- Ga6AlP3As4 (Cm), Pb substituting for Ga (site 3 of 6), 1 in 18: DFT-LDA (remark: doubtful: it includes the strain energy of another functional's geometry) energy of substitution 1.9 eV
- tetragonal YIn<sub>6</sub>GaN<sub>8</sub> (P-42m, tetragonal), substitutional Pb on the In site (site 3 of 3), 1 out of 12: DFT (PBEsol) energy of substitution 1.6 eV
- TaPd (P4/nmm), Li substituting for Pd, 1 in 16: r2SCAN+SOC energy of substitution 1.4 eV
- hexagonal MgMoN<sub>2</sub> (P6<sub>3</sub>/mmc, hexagonal), substitutional Te on the Mg site, 1 out of 8: DFT-LDA (remark: doubtful: it includes the strain energy of another functional's geometry) energy of substitution 9.3 eV
- rhombohedral Al4C3 (R-3m), Sb substituting for Al (site 1 of 2), 1 in 28: MACE-MPA-0 (machine-learned potential) energy of substitution 2.7 eV
- Mg3Cd4S4Se3 (P1), Te substituting for S (next to 1 Cd and 3 Mg), 1 in 8: WC (remark: doubtful: it includes the strain energy of another functional's geometry) energy of substitution 1.3 eV
- La8Bi3Te4Se (R-3m), W substituting for Bi, 1 in 6: HSE06 hybrid DFT energy of substitution 5.3 eV
- A15 Mo<sub>3</sub>Sn, substitutional Ga on the Sn site, 1 out of 8: r2SCAN meta-GGA energy of substitution -1.0 eV
- trigonal HfV<sub>3</sub>Al<sub>2</sub>C<sub>2</sub> (P3m1, trigonal), substitutional Ti on the vanadium site (site 3 of 3), 1 out of 12: r2SCAN meta-GGA energy of substitution -0.4 eV
- rock-salt ScS (Fm-3m), B substituting for S, 1 in 16: TM (remark: doubtful: it includes the strain energy of another functional's geometry) energy of substitution 2.2 eV
- TlIn4I5 (C2/m), Cd substituting for In (site 2 of 2), 1 in 12: r2SCAN meta-GGA energy of substitution 0.9 eV
- cubic Ra<sub>2</sub>ScPtO<sub>6</sub> (Fm-3m, cubic), substitutional Ir on the Pt site, 1 out of 4: DFT-LDA (remark: doubtful: it includes the strain energy of another functional's geometry) energy of substitution -1.4 eV
- double perovskite MgLa<sub>2</sub>ZrO<sub>6</sub>, substitutional Hf on the Zr site, 1 out of 4: HSE06 hybrid DFT (remark: doubtful: it includes the strain energy of another functional's geometry) energy of substitution -0.5 eV
- orthorhombic Ba<sub>4</sub>Ti<sub>3</sub>O<sub>10</sub> (Fmm2, orthorhombic), substitutional Zr on the Ti site (site 1 of 2), 1 out of 6: HSE06 hybrid DFT energy of substitution -0.8 eV
- cubic Sc<sub>2</sub>Ir (Fd-3m, cubic), substitutional Ti on the Sc site (6-fold site), 1 out of 16: DFT-LDA (remark: doubtful: it includes the strain energy of another functional's geometry) energy of substitution -0.2 eV
- chalcopyrite zinc tin phosphide, substitutional Cr on the Sn site, 1 out of 8: DFT (PBEsol) energy of substitution 1.1 eV